First-principles data

| Compound | Space group | Case | Theory | Remark | Result |
|---|---|---|---|---|---|
| KFeS2 | C2/c | - | r²SCAN | - | bulk modulus K 31 GPa |
| Li3Au2Sn2 | P-4m2 | - | r2SCAN, for the best-conducting or the mean polarisation | - | lowest plasmon resonance energy (max-conductivity or avg. polarization) 2.81 eV |
| ScCo4In | F-43m | - | revTPSS | - | volume 13.2 A^3/atom |
| Sc2Ni2SnTe | P-4m2 | - | HSE06 | - | net magnetic moment μ 0.00 μ_B/atom |
| Sc2S3 | Fddd | - | AMSET without the carriers' screening of phonons (r2SCAN's bands fitted to HSE06's, with spin-orbit coupling) | - | relative contribution of polar optical phonons to hole scattering in the pure crystal at 600 K 98 %; AMSET p-type PF_best/PF_worst at 600 K and the optimal doping for the best axis 1.8; (S²σ)_max for hole doping along the highest-PF axis (AMSET, T = 600 K) 9.1 μW/(cm K²); σ (p = 10¹⁹ cm⁻³, 600 K, AMSET) 14 S/cm; hole mobility at p = 10¹⁹ cm⁻³ and 600 K (AMSET) 9 cm2/V·s |
| orthorhombic perovskite CaHfO3 | - | - | r²SCAN | - | shear modulus of elasticity 101 GPa; modulus of elasticity 253 GPa |
| Mo2AlGe3 | C2 | - | r²SCAN | - | bulk modulus K 175 GPa |
| ScAsSe3 | R3m | - | vdW-DF-cx | - | computed band-gap energy 1.02 eV |
| K4BC7SCl | P3m1 | - | HSE06 | - | formation enthalpy -0.56 eV/atom |
| K6LiCoTa4O12F6 | P-3m1 | (0001) surface, no spin | r2SCAN+rVV10 | - | IP 4.03 eV |
| Mg5ZrTa2N8 | P-1 | - | r²SCAN | - | ρ_calc 6.71 g/cm^3; E_coh 5.66 eV/atom |
| LiScTi2O6 | R3 | - | HSE06 | - | computed band-gap energy 4.93 eV |
| Ag2Ga2Te3Se | C2 | - | DD-r2SCANH with spin-orbit coupling | - | energy by which the lowest direct gap exceeds the band gap with the DD-r2SCANH functional 0.00 eV |
| HfTi2Nb3 | Cmmm | - | PBEsol | - | net magnetic moment μ 0.00 μ_B/atom |
| MnPt3O8 | P2/m | - | HSE06 | - | volume 10.2 A^3/atom |
| Fe4GeSe6 | P-4m2 | - | r²SCAN | - | ρ_calc 4.93 g/cm^3; decomposition energy ΔEd (compound minus competing phases) 36 meV per atom; E_coh 3.79 eV/atom |
| Zn4SeS3 | Amm2 | - | HSE06 | - | computed band-gap energy 3.10 eV |
| CuTaO3 | R-3c | temperature: 300 | HSE06 | - | c-axis κl at room temperature obtained by solving the BTE at the HSE06 level 6.19 W/(m·K) |
| LiGaGe2Si5As2 | P21/m | - | r2SCAN+rVV10 | - | volume 20.7 A^3/atom |
| Ti2MoB | Cmcm | - | r²SCAN | the magnetic order is undecided | net magnetic moment μ 0.00 μ_B/atom |
| Ni3ZnGa2 | P6/mmm | spin-orbit: if heavy | phonons alone in r2SCAN, at 300 K | - | phonon contribution to the electrical resistivity at room temperature at the r2SCAN level, with any spin-orbit coupling (SOC) correction included 9.29 micro-ohm cm; r2SCAN electron mean free path at room temperature, including any spin-orbit correction 13.6 nm |
| FeSb2O(CO2)F11 | P1 | - | r2SCAN+U+rVV10 | - | highest magnetic moment on any atom 3.83 Bohr magnetons; saturation magnetic polarisation Js 0.00 T; E(lowest non-FM order) − E(FM) -4 meV per magnetic atom |
| zircon-type TbCrO4 | - | - | r2SCAN+rVV10 | - | ρ_calc 5.78 g/cm^3; decomposition energy ΔEd (compound minus competing phases) 8 meV per atom |
| TlBi2Te3 | P-3m1 | - | r2SCAN+rVV10 | - | net magnetic moment μ 0.00 μ_B/atom |
| CdZn2O3 | Imm2 | - | DD-r2SCANH with spin-orbit coupling | - | computed band-gap energy 2.01 eV |
| GaAl4N5 | R3m | temperature: 300, grain: 20 | PBEsol | - | largest principal value of the PBEsol BTE lattice thermal conductivity tensor at room temperature 162.46 W/(m·K); average lattice thermal conductivity of the isotopically pure crystal at room temperature (BTE, PBEsol) 134.51 W/(m·K); PBEsol-BTE ratio of four-phonon to total scattering for heat-transporting modes at room temperature 2.3 %; thermal-conductivity-weighted median phonon mean free path Λ50 at room temperature (Boltzmann transport, PBEsol) 130.9 nm; phonon thermal conductivity in the a direction at room temperature from the BTE with PBEsol force constants 162.46 W/(m·K); lattice thermal conductivity along the b axis at room temperature from the Boltzmann transport equation with PBEsol 162.46 W/(m·K) |
| La3RuN4S | Pnma | - | r²SCAN | - | computed band-gap energy 0.24 eV |
| LaFe6Pt2TlSb24 | R-3 | temperature: 300 | Boltzmann equation in r2SCAN | - | r2SCAN direction-averaged lattice thermal conductivity κL at room temperature 2.44 W/(m·K); lattice contribution to the thermal conductivity along the least conducting axis at room temperature, calculated by solving the BTE with the r²SCAN functional 2.30 W/(m·K); κL anisotropy (max/min) at room temperature from the r²SCAN phonon BTE 1.10; mean fractional phonon linewidth at room temperature from r²SCAN Boltzmann transport calculations 0.80 %; relative coherence contribution to the lattice thermal conductivity at room temperature (BTE, r2SCAN) 9.00 % |
| Li2CrW2O8 | P-1 | - | r2SCAN+U | - | formation enthalpy -2.29 eV/atom |
| Hg2Cd2GeS6 | Cc | (201) face | r2SCAN+rVV10 | - | surface energy γ 0.51 J m⁻² |
| Ga4SnS4 | Pa-3 | (110) face | r²SCAN | - | surface energy γ 0.70 J m⁻² |
| BaCu2GeO4 | I41/acd | temperature: 300 | Boltzmann equation in the hybrid HSE06 | - | direction-averaged lattice thermal conductivity κ_lat at room temperature from the HSE06 phonon BTE 1.39 W/(m·K); min. principal κL (300 K, BTE, HSE06) 1.07 W/(m·K); κL anisotropy (max/min) at room temperature from the HSE06 phonon BTE 1.92; average fractional linewidth Γ/ω at room temperature from the HSE06 phonon BTE 4.22 %; HSE06 BTE fraction of phonon thermal conductivity arising from intermode tunneling at room temperature 35.05 % |